Calculated properties

We ran a mean-field microkinetic model on r2SCAN+rVV10//rev-vdW-DF2 (worse than guessing on published processes) on thermal ALD of Rh on Rh(111) from Rh(EtCp)(chd), then chd (doses: 10 Pa for 2 s then 100 Pa for 10 s, with 5 s purges, chd: 1,3-cyclohexadiene) (remark: this model missed its lab check; the model has no sink for the precursor's carbon, so any that stays limits growth; the slab's lower magnetic state isn't used; no growth of Rh, with solid C favoured; that may be false, as this functional puts deposition too far uphill) and found that its net Rh growth per cycle (200 °C) is 0.00 atoms/nm², its net Rh growth per cycle (300 °C) is 0.0098 atoms/nm² and its net Rh growth per cycle (400 °C) is 0.00 atoms/nm².